Computed values

Ca2NiCuSn4 (space group Amm2) / r2SCAN / wavelength (dip in reflectance) 520 nm / reflectance (dip in reflectance) 46 %
Co2TiSn (space group P63/mmc) / r2SCAN / wavelength (dip in reflectance) 520 nm / reflectance (dip in reflectance) 50 %
YSc2Rh (space group Immm) / r2SCAN / wavelength (dip in reflectance) 400 nm / reflectance (dip in reflectance) 40 %
Ba3CaPt8 (space group R3m) / r2SCAN / wavelength (dip in reflectance) 420 nm / reflectance (dip in reflectance) 38 %
SrCuZnAl (space group R3m) / r2SCAN / wavelength (dip in reflectance) 400 nm / reflectance (dip in reflectance) 35 %
NiPdSi2 (space group Pmc21) / r2SCAN / wavelength (dip in reflectance) 690 nm / reflectance (dip in reflectance) 46 %
HfNiCuSi2 (space group I-4m2) / r2SCAN / wavelength (dip in reflectance) 740 nm / reflectance (dip in reflectance) 47 %
BaAu2In (space group P63/mmc) / r2SCAN / wavelength (dip in reflectance) 410 nm / reflectance (dip in reflectance) 29 %